Calculated properties

HSE06+D3 run on OCl2 in I41/amd, at 2 GPa (remark: doubtful) finished: reciprocal of the direction-averaged inverse hole effective mass = 2.168 m_e
TASK run on AgCN (silver(I) cyanide) in R3m, no. 160 finished: reciprocal of the direction-averaged inverse hole effective mass = 1.456 m_e